Simulation summary

Nb11Fe (No. 71) / PBEsol / average volume per atom 16.8 Å³ per atom
Li2Tl2STe3 (No. 5) / r2SCAN+D3(BJ)-ATM / average volume per atom 30.8 Å³ per atom
CsRbLi2Zn2O4 (C222), +1% uniaxial strain along [001] / MACE-MPA-0 (machine-learned potential) / average volume per atom 15.5 Å³ per atom
SrMg4AsP7 (No. 1) / PET-OMAD-S (machine-learned potential) / average volume per atom 19.7 Å³ per atom
RbZnSb (No. 194) / r²SCAN / average volume per atom 33.7 Å³ per atom
HfZr2 (P6/mmm) / AM05 / average volume per atom 21.8 Å³ per atom
HfZrAsP (No. 160) / MS-B86bl / average volume per atom 19.0 Å³ per atom
Ag2HgGeS2Te2 (No. 42) / HSE06 / average volume per atom 27.9 Å³ per atom